DFT results

When allabogdanite (Fe₂P) is calculated with DFT-r2SCAN, the E(lowest collinear) − E(noncollinear) is 0.0 meV per magnetic atom, the noncollinear stabilization energy with the crystal structure held fixed is 0.0 meV per magnetic atom, the E(lowest coplanar or collinear) − E(noncoplanar) is 0.0 meV per magnetic atom, the energy lowering from the trial's own spin structure to the most stable one found, whether collinear or non-collinear is 0.0 meV per magnetic atom, the net moment per magnetic atom from an unconstrained noncollinear calculation is 3.06 Bohr magnetons and the net magnetization μ₀M with unconstrained spin directions is 1.07 T.

We ran r2SCAN+U on FePO₄ (Cc, no. 9) and found that its E(lowest collinear) − E(noncollinear) is 0.0 meV per magnetic atom, its noncollinear stabilization energy with the crystal structure held fixed is 0.0 meV per magnetic atom, its E(lowest coplanar or collinear) − E(noncoplanar) is 0.0 meV per magnetic atom, its energy lowering from the trial's own spin structure to the most stable one found, whether collinear or non-collinear is 0.0 meV per magnetic atom, its net moment per magnetic atom from an unconstrained noncollinear calculation is 0.00 Bohr magnetons and its net magnetization μ₀M with unconstrained spin directions is 0.00 T.

When YMnIn (P-62m) is calculated with DFT-r2SCAN, the E(lowest collinear) − E(noncollinear) is 11.6 meV per magnetic atom, the noncollinear stabilization energy with the crystal structure held fixed is 25.2 meV per magnetic atom, the E(lowest coplanar or collinear) − E(noncoplanar) is 0.0 meV per magnetic atom, the energy lowering from the trial's own spin structure to the most stable one found, whether collinear or non-collinear is 11.6 meV per magnetic atom, the angle between the nearest non-collinear spins is 120 degrees and the net moment per magnetic atom from an unconstrained noncollinear calculation is 0.00 Bohr magnetons.

We ran r2SCAN+rVV10 on TcGa₄ZnTe₈ (P4̄, no. 81) and found that its E(lowest collinear) − E(noncollinear) is 0.0 meV per magnetic atom, its noncollinear stabilization energy with the crystal structure held fixed is 0.0 meV per magnetic atom, its E(lowest coplanar or collinear) − E(noncoplanar) is 0.0 meV per magnetic atom, its energy lowering from the trial's own spin structure to the most stable one found, whether collinear or non-collinear is 0.0 meV per magnetic atom, its net moment per magnetic atom from an unconstrained noncollinear calculation is 0.00 Bohr magnetons and its net magnetization μ₀M with unconstrained spin directions is 0.00 T.